NiCu2Al (#139), (100) face, thickness t = 3.5 Å by AM05 -> WF 4.2 eV
TbRh2Ge2 (#139), (100) face, thickness t = 8.2 Å by DFT (PBEsol) -> WF 4.2 eV
TaNb2Mo3 (#123), (110) face, thickness t = 6.8 Å by v2-sregTM -> WF 4.7 eV
Cr2Co (#139), (001) face, thickness t = 11.1 Å by HSE12 -> WF 4.9 eV
Ru2Co2NiAl5, (11-20) film, with a thickness of about 8 Å, orientation given in the ordered crystal's own axes by DFT (PBEsol) -> WF 4.9 eV
Au3GaSn (#11), (010) face, thickness t = 6.3 Å by WC -> WF 4.5 eV
Ba2IrO6 (#225), (110) face, thickness t = 8.6 Å by r2SCAN meta-GGA -> WF 5.3 eV
Y2Ni2Sn, (010) film, ca. 11 Å thick, outermost nickel exchanged for palladium by DFT (PBEsol) -> WF 3.9 eV
ZrTe (zirconium monotelluride), sheet by r2SCAN+D3(BJ)-ATM -> WF 3.7 eV
La6Co2Pd (#162), (11-20) face, thickness t = 13.9 Å by r2SCAN+rVV10 -> WF 2.7 eV
WPt3 (#59), (100) face, thickness t = 6.8 Å by DFT (PBEsol) -> WF 5.3 eV
La2In (#62), (010) face, thickness t = 8.3 Å by DFT (PBEsol) -> WF 3.3 eV
Sr6PtBi2 (P-62m), (10-10) surface, 7.6 Å film by DFT (PBEsol) -> WF 2.7 eV
Y6MoSb2 (#189), (10-10) face, thickness t = 14.0 Å by DFT (PBEsol) -> WF 3.0 eV
NbRuRhAl (#99), (110) face, thickness t = 8.5 Å by r2SCAN meta-GGA -> WF 4.4 eV
Pt7Pd2 (#162), (0001) face, thickness t = 20.3 Å by r2SCAN+rVV10 -> WF 5.8 eV
HfRhPtIn (#119), (100) face, thickness t = 8.4 Å by HSE06 hybrid DFT -> WF 4.3 eV
InNiBi (#216), (110) face, thickness t = 6.7 Å by DFT (PBEsol) -> WF 4.4 eV
ReCr2O6 (#136), (100) face, thickness t = 9.0 Å by DFT (PBEsol) -> WF 5.3 eV
CaNiO3 (#140), (100) face, thickness t = 7.6 Å by HSEsol (remark: doubtful: this k-mesh is coarse for a metal) -> WF 6.0 eV
BaInAs (#62), (100) face, thickness t = 7.8 Å by DFT-LDA -> WF 3.6 eV
ZnAl3 (#12), (010) face, thickness t = 7.0 Å by DFT (PBEsol) -> WF 4.1 eV
TiGa2 (#141), (001) face, thickness t = 12.1 Å by HSEsol -> WF 4.1 eV
La5P4As, (001) film, approximately 11 Å thick, {110} in cubic notation, with scandium replacing the outermost lanthanum by DFT (PBEsol) -> WF 4.4 eV
Nb5IrRh4 (#123), (101) face, thickness t = 11.2 Å by HISS -> WF 4.0 eV
Ti5GeSb2 (#140), (101) face, thickness t = 9.2 Å by r2SCAN meta-GGA -> WF 3.9 eV
NbRh2Al, (110) film, ca. 8 Å thick, outermost aluminum exchanged for gallium by optB88-vdW -> WF 4.8 eV
Sr2CaIr (Pnma), (010) surface, 9.7 Å film by DFT (PBEsol) (remark: doubtful: the k-mesh, or the interpolation on it, may be too coarse) -> WF 2.6 eV
SrCa2Au3 (#123), (110) face, thickness t = 7.7 Å by HISS -> WF 2.7 eV
Rb4PtAs2 (#166), (11-20) face, thickness t = 14.5 Å by r2SCAN meta-GGA -> WF 2.1 eV
Nb2C, (010) film, about 8 Å thick, with Ti for the outermost Nb by r2SCAN meta-GGA -> WF 3.3 eV
RhGaO4 (#109), (110) face, thickness t = 11.2 Å by DFT-LDA -> WF 7.5 eV